{"compound": "reaction Ru(Me-amd)2(CO)2* → Ru(Me-amd)2(CO)* + CO* on Ru(10-15) precovered with 11.8 H per nm²", "system": "1.69 nm² cell, Me-amd: N,N'-dimethylacetamidinate", "method": "RPBE//rev-vdW-DF2", "remark": "DFT didn't follow the whole path", "change in transition-state energy from the clean surface, with both energies relative to the gas [eV]": 1.87}